ordered Mg₀.₅Cd₀.₅PbO₂ in I4mm, no. 107; rVV10 (remark: doubtful: the gap is so narrow that the bands may be inverted); direction-averaged hole mass mh (harmonic mean) 1.133 m0
GaTeCl in Pnnm, no. 58, sheet, 1L nanosheet; DFT-LDA; effective mass of electrons 0.30 m0
VNbC2 in R-3m, (10-10) surface, 4.4 Å film; DFT (PBEsol); DOS near EF (about ±0.2 eV) 0.536 states/eV per atom
Bi2Sb2Se3TeS2 in Pm; PBE+D3(BJ); mean atomic volume 27.3 Å3/atom
CrNbS2Se2 in P2/m, sheet, 1 layer; MACE-MPA-0 (machine-learned potential) (remark: doubtful: it includes the strain energy of another functional's geometry); enthalpy of formation -0.69 eV atom⁻¹
ordered Ba₀.₅Sr₀.₅Ag₂O₂ in I4̄m2, no. 119; DFT (PBEsol); mean atomic volume 17.3 Å3/atom
InAs, (110) film, about 13 Å thick; PBE0@PBE; EA 4.07 eV
L12 FeCu3 in Pm-3m; DFT (PBE) (remark: not the ground state); net spin moment 0.65 Bohr magnetons per atom
GeSi2N4 in Pm; DFT (PBEsol); mean atomic volume 11.1 Å3/atom
TaMoS3Te in P3m1, neutral S vacancy (site 1 of 3), 24-atom cell; PBE+D3(BJ); DOS near EF (about ±0.4 eV) 0.593 states/eV per atom
layered perovskite Sr₂VO₄, (001) slab, 6.3 Å thin film; AM05; net spin moment 0.10 Bohr magnetons per atom
ordered Sr₀.₅Ca₀.₅Br₂ in R3̄m, no. 166; rev-vdW-DF2; mean atomic volume 32.1 Å3/atom
GeSi₂O₆ in C2, no. 5, neutral missing germanium atom (VGe), 36 atoms per supercell; DFT-LDA; cell spin magnetic moment 4 μ_B; maximum site-projected spin moment 0.848 μ_B
LiAlO2 in P41212; HSE06@PBE; theoretical electronic band gap 6.44 eV
KIn₂Ga₂ in I4/mmm, no. 139, (100) slab, 4.6 Å thin film; r2SCAN meta-GGA; E_vac − EF 3.29 eV
BiSbSeTe₂ in Pm, no. 6, sheet, 2L; rev-vdW-DF2 (remark: doubtful); valence band maximum below the vacuum level 5.04 eV
BN (boron nitride) in F4̄3m, no. 216, (110) slab, 5.1 Å thin film; HSE06@PBE; valence band maximum below the vacuum level 7.41 eV
ordered Hf₀.₅Zr₀.₅N in Pmmn, no. 59, (001) slab, 16.5 Å thin film; DFT (PBE); surface formation energy 2.01 J/m²
ScInAlN₃ in P3m1, no. 156, neutral missing scandium atom (VSc), 24-atom supercell, referenced to the pure elements; MACE-MPA-0 (machine-learned potential); formation energy 7.21 eV
BiSbTe₃, neutral bismuth-on-tellurium antisite (BiTe) (next to 3 Bi and 3 Sb) in a sheet, 20 atoms per supercell; PBE+D3(BJ) (remark: doubtful: the moment doesn't fit the electron count, so bands are partly filled on this k-mesh); cell spin magnetic moment 0.669 μ_B; maximum site-projected spin moment 0.162 μ_B
Ga₂AlAs₃ in Cm, no. 8, neutral gallium-on-arsenic antisite (GaAs) (next to 1 Al and 3 Ga), 30-atom supercell, referenced to the pure elements; DFT-LDA (remark: doubtful: it includes the strain energy of another functional's geometry); formation energy 2.16 eV
Cd₂ZnS₂Se in P3m1, no. 156, (112̄0) slab, 6.2 Å thin film; DFT (PBE); EA 4.09 eV
YSc3In2N6 in Pmmm; DFT-LDA (remark: doubtful: it includes the strain energy of another functional's geometry); mixing enthalpy with respect to Pmmm Sc₂InN₃ and Pmmm Y₂InN₃ 32.19 meV/atom
Ti₂AuCu in P4mm, no. 99; PET-OMAD-S (machine-learned potential); softest optical mode frequency at q = 0 (negative if unstable) 133.7 cm^-1